fcc Rh symmetric tilt Σ5 (210)/[001] GB with H solute, 0.81 nm² per solute atom by DFT-r2SCAN (remark: not checked against measurements; the host has moments that may be an artifact) → E(solute at its most stable site on either fracture surface) − E(solute on an interstitial site in bulk Rh) -0.89 eV
oxygen at the coincidence interface joining Rh(111) to bcc Ta(110), 1 solute per 0.75 nm², 6:5 surface unit cell match, twist angle 19.5°, Ta strain -0.4% and -2.4% by DFT-r2SCAN (remark: not checked against measurements; an idealized interface, with no sites tried inside the Ta; the host has moments that may be an artifact; the conductor would break within itself first) → free-surface segregation energy from an interstitial site in bulk Rh (negative if bound) (solute on the Ta fracture surface) -6.21 eV
boron at the coincidence interface of rhodium (111) with silicon-terminated 3C-SiC(111), 1 solute per 0.75 nm², 4:3 surface unit cell match, twist angle 30°, SiC strain 0.7% and 0.7% by DFT-r2SCAN (remark: not checked against measurements; an idealized interface, with no sites tried inside the SiC; a lower, rearranged form isn't counted; the conductor would break within itself first; includes a transfer of charge that parted faces wouldn't have) → free-surface segregation energy (interstitial, bulk Rh reference, solute on the SiC fracture face, negative = binding) -0.36 eV
H segregated to the Rh(111)/Ru(0001) coherent interface, 1 solute per 0.75 nm², 1:1 surface unit cell match, twist angle 0°, Ru strain -0.6% and -0.6% by DFT-r2SCAN (remark: not checked against measurements; an idealized interface, with no sites tried inside the Ru; the host has moments that may be an artifact; the conductor would break within itself first) → free-surface segregation energy from an interstitial site in bulk Rh (negative if bound) (solute on the Ru fracture surface) -0.93 eV
H at the coincidence interface of Rh(111) with Ta-terminated WC-type TaN(0001), one solute atom per 1.00 nm², matched at 16:13 surface cells, rotated by 13.9°, TaN strained by 1.5% and 1.5% by DFT-r2SCAN (remark: not checked against measurements; an idealized interface, with no sites tried inside the TaN; the host has moments that may be an artifact; the conductor would break within itself first) → free-surface segregation energy (interstitial, bulk Rh reference, solute on the TaN fracture face, negative = binding) -1.77 eV